{"formula": "one Ru atom adsorbed on Cu(100) containing 25 at.% Ru in the topmost layer", "xc": "transition-state theory on PBEsol", "remark": "not checked against measurements; the added element's arrangement is assumed; the prefactor is assumed, and may be tenfold off", "atomic exchange rate per path, adatom with surface atom, at 25 °C [s⁻¹]": 790000, "atomic exchange rate per path, adatom with surface atom, at 100 °C [s⁻¹]": 1.8e+07, "atomic exchange rate per path, adatom with surface atom, at 250 °C [s⁻¹]": 6.5e+08, "atomic exchange rate per path, adatom with surface atom, at 400 °C [s⁻¹]": 4.7e+09}
{"formula": "W(CH2) adsorbed on Si-terminated tetragonal WSi2(112)", "xc": "rev-vdW-DF2", "net Bader charge of the adsorbate [e]": -0.65, "work function change upon adsorption at one adsorbate per 1.24 nm² [eV]": -0.21, "maximum harmonic vibrational wavenumber of the adsorbate [cm^-1]": 3007}
{"formula": "reaction CH₂N* → CH₂* + N* on Ru/Si-terminated CsCl-type RuSi(110)", "xc": "RPBE//rev-vdW-DF2", "energy barrier for the surface reaction from the adsorbed initial state [eV]": 2.15}
{"formula": "CH₃CH(O)CH₂NC on δ-Ni₂Si(100), Ni-terminated, in the b < a < c axis setting", "xc": "r²SCAN+rVV10//rev-vdW-DF2", "remark": "the same calculation in rev-vdW-DF2 missed its lab check", "formation energy referenced to gas-phase CH₄, NH₃, H₂O and H₂ [eV]": 4.18}
{"formula": "gaseous ZrCl2", "case": "name: zirconium dichloride", "xc": "CCSD(T)//ωB97X-D3(BJ)", "remark": "not a one-electron transition, so may not be a spectrum's first strong band", "IP_vert [eV]": 7.57}
{"formula": "dissociative attachment process e + SiHBr₂ → Br + SiHBr⁻ in the gas phase", "xc": "B2GP-PLYP-D3(BJ)//ωB97X-D3(BJ)", "remark": "not checked against measurements", "thermodynamic threshold energy at 0 K [eV]": 1.42}
{"formula": "amorphous HfO₂ with 6.7 OH groups/nm²", "case": "F atom (bonded to C; one of 3 alike) of intact adsorbed CF3COOH, adsorbate coverage of 0.84 per nm²", "xc": "PBEsol ΔSCF on r²SCAN+rVV10 geometries", "remark": "not checked against measurements; one small patch, and a learned potential made the glass; at best metastable, as a reacted form is lower; a bond of the surface opens", "F 1s binding energy shift relative to F bonded to C in gas-phase CF₃COOH [eV]": -2.03}
{"formula": "4H-SiC(000-1) covered by adsorbed hydrogen", "case": "neutral S atom on C's site, A_cell = 0.98 nm²", "xc": "HSE06-D3(BJ)//r²SCAN+rVV10", "remark": "r2SCAN+rVV10 missed its lab check; other bonds change too; the dopant has lost some of that site's bonds", "segregation energy from the fifth atomic layer to the top atomic layer (negative if favourable) [eV]": -1.47}
{"formula": "alpha-cristobalite SiO₂ (101) surface, single silanol coverage 4.9 /nm²", "case": "reaction O-H* + WCl5 → O-WCl4* + HCl (first ligand exchange), in-plane supercell area 1.63 nm²", "xc": "rev-vdW-DF2//r²SCAN+rVV10", "remark": "not checked against measurements", "reaction energy after desorption of the gaseous product, relative to the separated reactants [eV]": -0.53, "pre-desorption reaction energy, from separated reactants to adsorbed products [eV]": -1.02, "energy cost of desorbing the gaseous product from the surface [eV]": 0.49}
{"formula": "Ru (0001), bare", "case": "reaction Ru(dmbd)(CO)3 → C9H9O3Ru* + H* (by C-H scission; Ru(dmbd)(CO)3 = tricarbonyl(2,3-dimethylbutadiene)ruthenium) at a full inhibitor layer of bis(dimethylamino)dimethylsilane (bound by SiMe2(NMe2)2 → SiC6H17N2* + ½ H2; 1.9 per nm²), cell footprint 1.57 nm², gas pressure set to 10 Pa", "xc": "transition-state theory on r²SCAN+rVV10", "remark": "not checked against measurements; an unconfirmed saddle; assumes that the H is carried off; the inhibitors move aside, over an unknown barrier; with estimated vibrations", "log₁₀ of the net reaction rate per surface site (s⁻¹) at 150 °C, side reactions ignored": -11.5, "log₁₀ of the net reaction rate per surface site (s⁻¹) at 250 °C, side reactions ignored": -9.9, "log₁₀ of the net reaction rate per surface site (s⁻¹) at 350 °C, side reactions ignored": -8.7}
{"formula": "cobalt disilicide", "sg": "Fm-3m", "case": "CaF2-type, uniaxial tensile stress along [100] superimposed on a fixed hydrostatic pressure of 4 GPa, other stresses relaxed, stress and strain measured from the pressurized state", "xc": "r2SCAN", "remark": "run without spin, though a magnetic state lies lower at the highest stress; past the first instability in r2SCAN", "ΔH at tensile strain ε = 15% [meV per atom]": 94.9, "ΔH at tensile strain ε = 17.5% [meV per atom]": 124.9, "ΔH at tensile strain ε = 20% [meV per atom]": 158.3, "ΔH at tensile strain ε = 22.5% [meV per atom]": 196.1, "ΔH at tensile strain ε = 25% [meV per atom]": 238.6, "ΔH at tensile strain ε = 27.5% [meV per atom]": 285.5}
{"formula": "cubic yttria", "sg": "Ia-3", "case": "Si dopant on an Y site, ground-state configuration in each charge state", "xc": "HSE06", "remark": "not checked against measurements", "charge-state +2 relaxation volume, Fermi level pinned to the valence band edge [Å³]": -9.3, "relaxation volume (charge state +2, electron reservoir at the CBM) [Å³]": 0.0}